DFT results

La2Fe2CoPtB4 (space group C222)
functional: DFT-r2SCAN
Pt–neighbour distance averaged over the 4 closest atoms: 2.115 Å

Zr2RuPtGe2 (space group Pmc2_1)
functional: DFT-r2SCAN
Pt–neighbour distance averaged over the 4 closest atoms: 2.572 Å

Zr6Ru2PtSi6 (space group Immm)
functional: DFT-r2SCAN
Pt–neighbour distance averaged over the 4 closest atoms: 2.416 Å

Zr2PtGeSi (space group C2/m)
functional: DFT-r2SCAN
Pt–neighbour distance averaged over the 4 closest atoms: 2.483 Å